HSE06 predicts that BeNaKF4 [P21/m, No. 11] has a computed lowest direct bandgap of 9.51 eV and a computed band gap with SOC of 9.39 eV. r2SCAN gives Ga5Ir [I4/mcm, No. 140] a V/N of 16.9 Å^3/atom. r2SCAN + SOC gives IrPS [P213] a valence-band spin-splitting energy of 45 meV and a magnitude of the conduction-band spin splitting of 0.00 meV. r2SCAN predicts that manganese(II) selenide [P63mc, No. 186] has a conduction-band effective mass of 2.10 m0. r2SCAN gives ScAgSb2 [P4/nmm] (remark: metallic, and in good metals electrons carry most of the heat) a ratio of bulk modulus to shear modulus of 2.72, a longitudinal speed of sound of 3.85 km s⁻¹, a transverse elastic wave velocity v_t of 1.91 km s⁻¹, a mean acoustic wave velocity of 2.15 km s⁻¹, a Θ_D of 225 K and a minimum lattice contribution to the thermal conductivity of 0.53 W m-1 K-1. r2SCAN+rVV10 predicts that Bi2IrY6 [P-62m, No. 189] has a magnetic moment at the Ir site of 0.12 Bohr magnetons. r2SCAN gives In5Ag4La2 [Immm, No. 71] an ε_1 at 633 nm of -8.2 and an ε_2 at 633 nm of 24. r2SCAN gives GaAu6Sr2 [Fm-3m, No. 225] a perceptual lightness L* of 86, an a* of -4, a b* coordinate in CIELAB colour space of -4 and a CIELAB chroma C* of 6.